Simulation summary

Task: estimate the PBE result for orthorhombic SnSi5 (Imm2).
Answer: conduction-band effective mass 0.27 m₀

Task: estimate the rSCAN result for trigonal CdMgSSe (P3m1) (under biaxial strain of +1.5% in the (11-20) plane).
Answer: conduction-band effective mass 0.19 m₀

Task: estimate the PET-OMAD-S (machine-learned potential) result for SnSi2C3 (P3m1) (-1% biaxial strain in the (0001) plane) (remark: without LO-TO splitting).
Answer: highest Γ-point phonon frequency 909 1/cm

Q: What does optB88-vdW give for orthorhombic Mo2SSe3 (Pmn21) (under biaxial strain of -2.4% in the (001) plane, other dimensions fixed)?
A: The mh* (harmonic average over directions) is 1.009 m₀.

Q: What does PBE give for tetragonal Ba2HfTaO6 (P4/mmm)?
A: The unit-cell parameter a is 4.169 angstrom, the c lattice constant is 8.346 angstrom, the theoretical density is 8.358 g cm⁻³, the mean nearest-neighbor separation is 2.243 angstrom, the shortest Ta nearest-neighbour distance is 2.043 angstrom and the d_max from Ta to its first coordination shell is 2.084 angstrom.

Task: estimate the PBEsol result for monoclinic CuGaW2O8 (P2) (under biaxial strain of -3% in the (001) plane).
Answer: volume 10.3 Å³ per atom

Q: What does LDA give for tetragonal BaCuSF (P4/nmm)?
A: The volume is 17.6 Å³ per atom.

Task: estimate the PBEsol result for monoclinic In2GeO2 (C2/c).
Answer: mean density of states in a window of roughly ±0.2 eV centred on EF 0.250 states/eV per atom

Task: estimate the PET-OMAD-S (machine-learned potential) result for trigonal In5AlP3As3 (P3m1) (under +3.6% shear between [11-20] and [1-100]).
Answer: strain energy Es 3.462 meV per atom and shear stress 1.176 GPa

Q: What does rSCAN give for rhombohedral CdMnSeTe (R-3m)?
A: The mean density of states in a window of roughly ±0.2 eV centred on EF is 0.427 states/eV per atom, the spin polarisation near the Fermi level is -7.29 % and the max. atomic spin moment ms is 4.187 Bohr magnetons.

Q: What does HSE06 give for tetragonal Hf2SnSiO8 (I-4m2)?
A: The computed VBM–CBM gap is 5.31 eV.

Task: estimate the HSE06@PBE result for a 2D sheet of Hf2ZrS2Se4 (both in-plane lattice constants changed by +2%).
Answer: valence band maximum below the vacuum level 6.37 eV

Q: What does GW (G0W0@PBE) give for rhombohedral ScInN2 (R-3m) (+1.5% strain along [0001], no Poisson relaxation)?
A: The computed min. direct gap is 2.838 eV.

Task: estimate the rev-vdW-DF2 result for MnNbS4 (Amm2) (+1.6% biaxial strain in the (100) plane).
Answer: net magnetization 0.00 μ_B/atom

Task: estimate the PET-OMAD-S (machine-learned potential) result for tetragonal Y3Si6N11 (P4bm) (at a pressure of 1.5 GPa).
Answer: volume 11.7 Å³ per atom

Q: What does r2SCAN+D3(BJ)-ATM give for tetragonal La2TiGaO6 (P4/mmm) (at a pressure of 20 GPa)?
A: The max. atomic spin moment ms is 0.345 Bohr magnetons.